Calculated properties

| Formula | System | Functional | Remark | C_Q(²H) [MHz] | Asymmetry parameter η of the electric field gradient tensor |
|---|---|---|---|---|---|
| amorphous In-Ga-Zn-O (In:Ga:Zn = 3:1:1) | H atom (of a hydroxyl; nearest O at 1.004 and 1.55 Å; its O has Ga at 1.93 Å (which has 3 O), In at 2.27 Å (6 O), Zn at 2.28 Å (5 O)) at interstitial H (charge -1; as a hydroxyl; nearest metals Zn at 2.5 Å, In at 2.6 Å, In at 2.6 Å, Ga at 2.6 Å and In at 2.9 Å) | HSE06 on r2SCAN geometries | such values missed their lab check, which had only other elements; a learned potential made the glass; metals trap two of the electrons, and in HSE06 such forms are almost never as stable as charge +1; includes a lasting rearrangement of the glass | 0.180 | 0.03 |
| Ga2O3 in the amorphous state | H atom (neighbours Ga at 1.62 Å (which has 4 O), Ga at 1.78 Å (3 O); nearest O at 2.40 and 2.46 Å; H at 2.18 Å) at an O vacancy holding two H (charge 0; as two H on metals; the missing O was bonded to 3 Ga; nearest metals Ga at 1.6 Å, Ga at 2.0 Å, Ga at 2.1 Å, Ga at 3.0 Å and Ga at 3.6 Å) | LAK on r2SCAN geometries | such values missed their lab check, which had only other elements; a learned potential made the glass | 0.081 | 0.24 |
| indium gallium oxide (amorphous, 1 In per 5 Ga) | H atom (of a hydroxyl; nearest O at 0.972 and 1.96 Å; its O has Ga at 1.87 Å (which has 4 O), Ga at 2.06 Å (5 O)) at interstitial H (charge +1; as a hydroxyl; nearest metals Ga at 2.4 Å, Ga at 2.5 Å, Ga at 2.6 Å, Ga at 2.8 Å and Ga at 3.1 Å) | LAK on r2SCAN geometries | such values missed their lab check, which had only other elements; a learned potential made the glass; includes a lasting rearrangement of the glass | 0.267 | 0.07 |
| indium zinc oxide (amorphous, 5 In per 1 Zn) | H atom (neighbours In at 1.86 Å (which has 4 O), In at 2.04 Å (5 O); nearest O at 2.61 and 2.65 Å) at an O vacancy holding two H (charge +2; as one H on metal and a hydroxyl; the missing O was bonded to 3 In; nearest metals In at 2.0 Å, In at 2.1 Å, In at 2.3 Å, Zn at 3.4 Å and In at 3.6 Å) | r²SCAN | such values missed their lab check, which had only other elements; a learned potential made the glass | 0.061 | 0.11 |
| gallium zinc oxide (amorphous, 1 Ga per 1 Zn) | H atom (neighbours Zn at 1.59 Å (which has 3 O), Zn at 1.79 Å (4 O); nearest O at 2.40 and 2.75 Å) at interstitial H (charge -1; as H on metal; nearest metals Zn at 1.6 Å, Zn at 1.8 Å, Ga at 3.1 Å, Ga at 3.1 Å and Zn at 3.3 Å) | r²SCAN | such values missed their lab check, which had only other elements; a learned potential made the glass; usually not the lowest form at this charge | 0.062 | 0.47 |
| amorphous Ga-Zn oxide (Ga:Zn = 5:1) | H atom (neighbours Zn at 1.72 Å (which has 4 O), Ga at 1.79 Å (4 O); nearest O at 2.42 and 2.54 Å) at an O vacancy holding one H (charge -1; as H on metal; the missing O was bonded to 2 Ga and 1 Zn; nearest metals Ga at 1.6 Å, Ga at 1.6 Å, Zn at 2.3 Å, Ga at 2.9 Å and Ga at 3.1 Å) | HSE06 on r2SCAN geometries | such values missed their lab check, which had only other elements; a learned potential made the glass; metals trap two of the electrons | -0.039 | 0.45 |
| a-InGaZnO4 cooled at a rate of 3 × 10¹² K/s | H atom (of a hydroxyl; nearest O at 0.983 and 1.95 Å; its O has Ga at 1.84 Å (which has 4 O), Zn at 2.02 Å (5 O)) at interstitial H (charge +1; as a hydroxyl; nearest metals Ga at 2.4 Å, Zn at 2.5 Å, In at 2.9 Å, Zn at 3.0 Å and Ga at 3.3 Å) | r²SCAN | such values missed their lab check, which had only other elements; a learned potential made the glass | 0.238 | 0.10 |
| amorphous In-Ga-Zn-O (In:Ga:Zn = 1:1:4) | H atom (of a hydroxyl; nearest O at 0.982 and 1.81 Å; its O has Zn at 1.99 Å (which has 4 O), In at 2.17 Å (6 O), Ga at 2.27 Å (5 O)) at interstitial H (charge +1; as a hydroxyl; nearest metals Zn at 2.3 Å, Ga at 2.6 Å, Ga at 2.7 Å, In at 2.9 Å and Zn at 2.9 Å) | HSE06 on r2SCAN geometries | such values missed their lab check, which had only other elements; a learned potential made the glass | 0.244 | 0.01 |
| amorphous In-Ga-Zn oxide (In:Ga:Zn = 2:1:2) | H atom (neighbours Ga at 1.75 Å (which has 4 O), In at 1.77 Å (4 O); nearest O at 2.40 and 2.52 Å) at interstitial H (charge -1; as H on metal; nearest metals Ga at 1.7 Å, In at 1.8 Å, Zn at 3.0 Å, In at 3.0 Å and Zn at 3.1 Å) | LAK on r2SCAN geometries | such values missed their lab check, which had only other elements; a learned potential made the glass; usually not the lowest form at this charge; includes a lasting rearrangement of the glass | 0.087 | 0.14 |
| amorphous In-Ga-Zn-O (In:Ga:Zn = 1:3:6) | H atom (neighbours In at 1.86 Å (which has 4 O), In at 2.30 Å (5 O); nearest O at 2.61 and 2.75 Å) at an O vacancy holding one H (charge +1; as H on metal; the missing O was bonded to 3 In and 1 Zn; nearest metals In at 2.2 Å, In at 2.5 Å, Zn at 2.5 Å, In at 2.5 Å and In at 3.0 Å) | HSE06 on r2SCAN geometries | such values missed their lab check, which had only other elements; a learned potential made the glass | 0.038 | 0.44 |
| amorphous Ga-Zn oxide (Ga:Zn = 1:5) | H atom (neighbours Zn at 1.78 Å (which has 3 O), Zn at 1.79 Å (3 O), Zn at 1.92 Å (3 O); nearest O at 2.92 and 2.93 Å) at an O vacancy holding two H (charge 0; as two H on metals; the missing O was bonded to 4 Zn; nearest metals Zn at 1.6 Å, Zn at 2.1 Å, Zn at 2.1 Å, Zn at 2.7 Å and Zn at 3.5 Å) | LAK on r2SCAN geometries | such values missed their lab check, which had only other elements; a learned potential made the glass; includes a lasting rearrangement of the glass | -0.040 | 0.72 |
| amorphous In-Ga-Zn-O (In:Ga:Zn = 1:4:1) | H atom (of a hydroxyl; nearest O at 0.966 and 2.41 Å; its O has Ga at 1.98 Å (which has 5 O), In at 2.29 Å (6 O)) at interstitial H (charge -1; as a hydroxyl; nearest metals Ga at 2.4 Å, Ga at 2.4 Å, Ga at 2.5 Å, In at 2.6 Å and Ga at 2.8 Å) | LAK on r2SCAN geometries | such values missed their lab check, which had only other elements; a learned potential made the glass; metals trap two of the electrons, and in HSE06 such forms are almost never as stable as charge +1; includes a lasting rearrangement of the glass | 0.303 | 0.06 |
| amorphous In-Ga-Zn-O (In:Ga:Zn = 1:1:2) | H atom (neighbours Ga at 1.69 Å (which has 4 O), Zn at 1.72 Å (2 O); nearest O at 2.44 and 2.51 Å) at an O vacancy with one H 2.4 Å away (charge -1; as H on metal; the missing O was bonded to 1 In, 1 Ga and 2 Zn; the metals nearest to the vacant site are Zn at 1.5 Å, Zn at 1.6 Å, In at 2.0 Å, Ga at 3.0 Å and Ga at 3.6 Å) | LAK on r2SCAN geometries | such values missed their lab check, which had only other elements; a learned potential made the glass; it may ionize in a larger cell; metals trap two of the electrons, and in HSE06 such forms are almost never as stable as charge +1; includes a lasting rearrangement of the glass | 0.072 | 0.20 |
| amorphous In-Ga-Zn-O (In:Ga:Zn = 3:2:1) | H atom (neighbours In at 1.79 Å (which has 5 O), Ga at 1.97 Å (4 O), Zn at 2.00 Å (4 O); nearest O at 2.16 and 2.42 Å) at interstitial H (charge -1; as H on metal; nearest metals In at 1.8 Å, Ga at 2.0 Å, Zn at 2.0 Å, Ga at 2.8 Å and Ga at 3.1 Å) | HSE06 on r2SCAN geometries | such values missed their lab check, which had only other elements; a learned potential made the glass; usually not the lowest form at this charge | 0.053 | 0.60 |
| amorphous In-Zn oxide (In:Zn = 2:1) | H atom (neighbours In at 1.78 Å (which has 4 O), In at 2.00 Å (5 O); nearest O at 2.55 and 2.58 Å) at an O vacancy holding one H (charge -1; as H on metal; the missing O was bonded to 3 In; nearest metals In at 1.9 Å, In at 2.0 Å, In at 2.7 Å, Zn at 3.0 Å and Zn at 3.1 Å) | LAK on r2SCAN geometries | such values missed their lab check, which had only other elements; a learned potential made the glass; it may ionize in a larger cell; metals trap two of the electrons, and in HSE06 such forms are almost never as stable as charge +1 | 0.063 | 0.26 |
| amorphous In-Ga oxide (In:Ga = 3:1) | H atom (of a hydroxyl; nearest O at 0.972 and 2.37 Å; its O has In at 2.17 Å (which has 6 O), In at 2.20 Å (6 O)) at interstitial H (charge -1; as a hydroxyl; nearest metals In at 2.4 Å, In at 2.6 Å, In at 2.8 Å, In at 2.8 Å and In at 3.5 Å) | r²SCAN | such values missed their lab check, which had only other elements; a learned potential made the glass; it may ionize in a larger cell; metals trap two of the electrons, and in HSE06 such forms are almost never as stable as charge +1; includes a lasting rearrangement of the glass | 0.280 | 0.06 |